DFT results

With r2SCAN+SOC, we obtain for the (100) surface of Rh2AsBi (P2_1/c) (7.6 Å slab) a near-Fermi-level density of states (DOS, window half-width ≈ 0.2 eV) of 0.612 states/eV per atom.

Calculations on the (001) surface of Au3Ag2Zn2 (C2/m) (18.9 Å slab) with optB88-vdW yield a near-Fermi-level density of states (DOS, window half-width ≈ 0.2 eV) of 0.296 states/eV per atom.

Calculations on the (100) surface of Ag3Al (C2/m) (6.0 Å slab) with r2SCAN meta-GGA yield a near-Fermi-level density of states (DOS, window half-width ≈ 0.2 eV) of 0.328 states/eV per atom.

Calculations on the (101) surface of Sc8InS4 (I4/m) (3.4 Å slab) with MVS yield a near-Fermi-level density of states (DOS, window half-width ≈ 0.2 eV) of 1.216 states/eV per atom.

Calculations on a (100)-oriented film of Sc4Ga2O (≈8-Å-thick layer with the outermost Sc substituted by Lu, indices in the ordered crystal's lattice basis) with HISS yield a near-Fermi-level density of states (DOS, window half-width ≈ 0.2 eV) of 0.462 states/eV per atom.

With HSE06 hybrid DFT, we obtain for the (110) surface of Mo2RhNi (Pmmm) (6.6 Å slab) a near-Fermi-level density of states (DOS, window half-width ≈ 0.2 eV) of 0.694 states/eV per atom.

With HSE06 hybrid DFT, we obtain for a (001)-oriented film of VCuAl (film thickness ~8 Å) a near-Fermi-level density of states (DOS, window half-width ≈ 0.2 eV) of 0.379 states/eV per atom.

Calculations on the (0001) surface of Ca4Ag2Ga (R-3m) (8.3 Å slab) with GGA-PBEsol yield a near-Fermi-level density of states (DOS, window half-width ≈ 0.2 eV) of 0.680 states/eV per atom.

Calculations on the (100) surface of Hf3RhCo2 (Cmmm) (6.7 Å slab) with r2SCAN meta-GGA yield a near-Fermi-level density of states (DOS, window half-width ≈ 0.2 eV) of 0.629 states/eV per atom.

With r2SCAN meta-GGA, we obtain for Mn4FePtNi4 (P4/m) a near-Fermi-level density of states (DOS, window half-width ≈ 0.2 eV) of 0.362 states/eV per atom, a spin polarisation near the Fermi level of -13.47 %, a Voigt–Reuss–Hill shear modulus of 76.33 GPa, a Young's modulus E in the Hill approximation of 197.8 GPa, an elastic stiffness c11 of 277.6 GPa and an elastic stiffness c12 of 103.5 GPa.

With v2-sregTM, we obtain for the (100) surface of Ag4In5 (C2/m) (10.0 Å film) (remark: doubtful) a near-Fermi-level density of states (DOS, window half-width ≈ 0.2 eV) of 0.387 states/eV per atom.

With HISS, we obtain for the (100) surface of Ir2CuO6 (P42/mnm) (8.9 Å film) a near-Fermi-level density of states (DOS, window half-width ≈ 0.2 eV) of 0.346 states/eV per atom.

Calculations on the (010) surface of Sc6IrCo5 (Cmmm) (19.7 Å slab) with r2SCAN meta-GGA yield a near-Fermi-level density of states (DOS, window half-width ≈ 0.2 eV) of 0.474 states/eV per atom and a largest local magnetic moment (spin contribution) of 1.478 μB.

Calculations on the (001) surface of Co2Pt3Ni4 (C2/m) (11.1 Å slab) with HSE06 hybrid DFT yield a near-Fermi-level density of states (DOS, window half-width ≈ 0.2 eV) of 0.227 states/eV per atom and a spin polarisation near the Fermi level of -10.01 %.

With r2SCAN meta-GGA, we obtain for the (10-10) surface of U2Ni3Al (P6_3/mmc) (8.9 Å slab) a near-Fermi-level density of states (DOS, window half-width ≈ 0.2 eV) of 0.944 states/eV per atom, a spin polarisation near the Fermi level of 17.69 % and a largest local magnetic moment (spin contribution) of 2.221 μB.

Calculations on the (0001) surface of IrAl3 (P63/mmc) (3.9 Å film) with r2SCAN+rVV10 yield a near-Fermi-level density of states (DOS, window half-width ≈ 0.2 eV) of 1.448 states/eV per atom.